DFT results

Crystal & Space group & Theory & Result \\
\hline
Zn6K2O7 & P42/mnm & r²SCAN & electron effective mass for density of states calculations 0.28 m₀; effective conduction band density of states (300 K) 3.7e+18 cm⁻³; E_CB2 − E_CB1 1.50 eV; hole effective mass 2.6 m₀; density of states effective mass of holes 5.7 m₀; valence band effective density of states Nv at 300 K 3.5e+20 cm⁻³ \\
MgInTiCl6 & Cc & r2SCAN+U+rVV10 & electron effective mass for density of states calculations 4.0 m₀; effective conduction band density of states (300 K) 2e+20 cm⁻³; E(next same-spin CB) − E(lowest CB) 0.00 eV; separation between the spin-up and spin-down conduction band minima 0.62 eV; hole effective mass 8.5 m₀; density of states effective mass of holes 5.3 m₀ \\